boron nitride in F-43m, Cr_B center, charge -1, spin 2, about Cs symmetry, nucleus: Cr with 4 N at 1.84 to 1.87 Å, part of the defect and with the most spin by r2SCAN on HSE06 geometries (remark: transition-metal guests' couplings missed their lab check; the orbital term is left out, and may be large; in a test radical the isotropic part was over 25% off the all-electron value) => anisotropic hyperfine constant b of ⁵³Cr (A∥ = a + 2b) 6.47 MHz